Simulation summary

With rev-vdW-DF2, we obtain for the band of the antisymmetric Ru-O stretch of O bonded to Pt and Ru (one mode per cell) at the reacting site after the step RuO4 → RuO3* + O* on bare Pt(111) (1.1 nm² cell) (remark: not checked against measurements; the product may have lower forms) an infrared band strength per cell for out-of-plane polarisation of 0.0 km/mol.
With r2SCAN+rVV10 on rescaled PBEsol geometries, we obtain for the densely packed step exposing a triangular microfacet (step B) on the (111) facet of nickel (Fm-3m) (single-layer height, without reconstruction) (remark: not checked against measurements; not resolved from the numerical error) a step interaction parameter A (E_int/L = A/w² for step length L and terrace width w) of 33 meV Å.
Calculations on Hf-site Y next to an O vacancy defect (Y_Hf–Vac_O) in ordered Hf0.5Zr0.5O2 (Pc) (polar orthorhombic phase, Hf and Zr in alternate (001) planes, charge 0, spin 1/2, on the O site with 2 Hf and 1 Zr at a mean 2.11 Å, about C1 symmetry, nucleus: Y with 7 O at 2.21 to 3.02 Å, part of the defect, 3.8 Å from the atom with the most spin) with HSE06 yield a Voronoi spin population of the atom of 0.193 electrons, a s-orbital spin population in the atom's PAW sphere of 0.014 electrons, a PAW-sphere p spin population of the atom of 0.041 electrons, a d-orbital spin population in the atom's PAW sphere of 0.055 electrons and a f-orbital spin population in the atom's PAW sphere of 0.003 electrons.
With PBEsol, we obtain for polar orthorhombic (Pca21) ZrO2 with Al on 12.5% of the cation sites and compensating vacancies on 3.12% of the O sites ((001) film, +2% biaxial strain, one Zr28Al4O62 SQS) (remark: not checked against measurements; the polar phase is strongly distorted; a more distorted form of the stress-free polar phase is lower; linear only in small fields) a mean strain-clamped static permittivity, electronic plus ionic of 32.2, an out-of-plane static relative permittivity of the film, strain-clamped of 40.1, a static relative permittivity εr along the long axis a at constant strain of 23.7, a low-frequency dielectric constant along [010], clamped cell of 32.9 and a κ along the polar axis c (static, fixed strain) of 40.1.
With optB88-vdW//rev-vdW-DF2, we obtain for the reaction HCO* → CH* + O* on Si-terminated Mo3Si(110) precovered with 17.7 Si per nm² (1.35 nm² cell) (remark: the same calculation in rev-vdW-DF2 missed its lab check on clean surfaces' barriers; the surface itself rearranges; the search may have missed a lower arrangement of the layer) an intrinsic activation energy of the surface step, from the adsorbed reactant of 0.38 eV and a change in apparent activation energy relative to the clean surface, both measured from the gas phase of -0.28 eV.
Calculations on the third transition state for Ga–P bond cleavage in Ga(OH)2(H2O)-PH2 (GaP cluster model) by H3PO4 in water (4 further explicit waters, etchant at 1 mol/L, a path on which the metal first binds the new group; at this point: Ga-P breaks) with B3LYP-D4/C-PCM yield a distance between the central Ga and the leaving P of 3.100 angstrom and a magnitude of the imaginary vibrational frequency of 61 cm-1.
Calculations on the etch step COF2(g) → COF (on 1 O and 1 Ti) + F (on 1 Ti) (COF2 breaking its C-F bond) on bare anatase TiO2(001) (1.28 nm² cell) with r2SCAN+rVV10 (remark: the adsorbed state is a chemically bound adduct; the path starts from an adduct; the surface is metastable, as it has a lower form) yield a ΔZPE of adsorption before reaction of 0.07 eV.
Calculations on the reaction [CH3][N]1[SiH2]2[N]([CH3])[C]12[CH3]* → [CH3][N]1[SiH]2[N]([CH3])[C]12[CH3]* + H* on Ni/Si-terminated NiSi(010) (axes b < a < c) with harmonic transition-state theory on r2SCAN+rVV10//rev-vdW-DF2 (remark: the same calculation in rev-vdW-DF2 missed its lab check on barriers; a pose with a barely broken bond is lower) yield a log10 of the reverse rate coefficient in s⁻¹ per surface site at 300 °C, for unit coverages of the reacting species of 7.2.
With rev-vdW-DF2, we obtain for single-atom F adsorbate on the mixed Al+Ru termination of RuAl(110) (remark: this method missed its lab check on binding energies) a harmonic-oscillator adsorption free energy at 10 Pa, 200 °C of -3.79 eV, a harmonic-oscillator adsorption free energy at 10 Pa, 300 °C of -3.59 eV and a harmonic-oscillator adsorption free energy at 10 Pa, 400 °C of -3.39 eV.
Calculations on (CH3)2NNH2* on F-precovered Rh(111), 9.9 F nm⁻² (A = 1.01 nm²) with RPBE//rev-vdW-DF2 (remark: the same calculation in rev-vdW-DF2 missed its lab check on clean surfaces) yield an E_ads (negative if bound) of -1.87 eV and a ΔE_ads relative to the clean surface (positive = weaker adsorption) of -1.51 eV.
With transition-state theory on PBEsol, we obtain for a single adatom of Zr at a step of type A (square microfacet) on Pd(111) (remark: the same calculation in r2SCAN+rVV10 missed its lab check on barriers; the adatom is metastable, as it's lower once it enters or rearranges the surface) a step-down hop rate per path at 25 °C of 6.9e-11 s⁻¹, a step-down hop rate per path at 100 °C of 2.3e-06 s⁻¹, a step-down hop rate per path at 250 °C of 0.34 s⁻¹ and a step-down hop rate per path at 400 °C of 250 s⁻¹.
With r2SCAN on HSE06 geometries, we obtain for C-site O next to Si-site Ti (O_C–Ti_Si) in 4H-carborundum (4H polytype, charge -1, spin 1/2, on the hexagonal site of C and the quasi-cubic site of Si, about Cs symmetry, nucleus: Si with 4 C at 1.85 to 1.89 Å, 2.93 Å from the atom with the most spin, mean of 2 alike) (remark: the isotropic part lacks core polarization) an isotropic hyperfine interaction with the ²⁹Si nucleus of -22.6 MHz and an axial spin-dipolar term b of the ²⁹Si A-tensor (A∥ = a_iso + 2b) of -0.88 MHz.
With DD-PBE0 on HSE06 geometries, we obtain for Al-site Mg next to Al-site Si (Mg_Al–Si_Al) in theta-aluminum(III) oxide (charge -1, spin 1/2, on the Al site with 4 O at a mean 1.77 Å and the Al site with 6 O at a mean 1.93 Å, about C1 symmetry, nucleus: O with 1 Si at 1.77 Å and 3 Al at 1.96 to 2.03 Å, 1.77 Å from the atom with the most spin) (remark: this charge is never the stable one) a ¹⁷O hyperfine coupling (Axx + Ayy + Azz)/3 of -116 MHz, an A_dip(¹⁷O) (A∥ = A_iso + 2A_dip) of -10.1 MHz, an eQV_zz/h at the ¹⁷O nucleus of -2.71 MHz and a Voronoi spin population of the atom of 0.080 electrons.
With DD-r2SCAN, we obtain for Hf-site Nb next to the H interstitial (Nb_Hf–H_i) in monoclinic hafnium(IV) oxide (P2_1/c) (charge-state-specific ground-state geometry) (remark: not checked against measurements) a P_min (q = 0), lowest principal value of the elastic dipole tensor Pij (P > 0 for expansion) of -3.8 eV, an intermediate eigenvalue of the elastic dipole tensor in charge state 0 (positive for lattice expansion) of -1.5 eV and a highest principal component of the elastic dipole tensor, P_max (charge state 0, positive for expansion of the host) of 0.7 eV.
With rev-vdW-DF2 on r2SCAN+rVV10 geometries, we obtain for the reaction Si-O + CH3OH → Si-OCH3 + H-O of one molecule with one Si-O bond in amorphous carbon-doped silicon oxide (SiCOH) with a methyl/Si molar ratio of unity (represented by Si22C22O33H66) (lowest obtained in a survey of bonds of the same type) (remark: barely checked against measurements; the glass is a bond-switching model; probably about 0.2 eV too low, to judge by coupled cluster on molecules) an ETS (vs. free gas + empty glass) of 0.94 eV.
Calculations on H grain-boundary diffusion in fcc Cu along the Σ5 (310)[001] symmetric tilt boundary with RPBE (remark: the same calculation in r2SCAN missed its lab check) yield a ΔE_sub of H relative to the most stable H state there of 0.50 eV and a relative energy of interstitial H, referenced to the most stable H state there of 0.00 eV.